First-principles data

According to hybrid DFT (HSE06), interstitial Pt in zinc-blende GaAs [F-43m] (charge +1, spin 1/2, about C1 symmetry, nucleus: As with 1 Pt at 2.36 Å and 3 Ga at 2.44 to 2.75 Å, with the most spin) (remark: the isotropic part lacks core polarization; in a test radical the isotropic part was over 25% off the all-electron value) has an isotropic hyperfine coupling to arsenic-75 of 54.8 MHz and an axial hyperfine interaction parameter b for ⁷⁵As (where A∥ = a + 2b) of 145 MHz.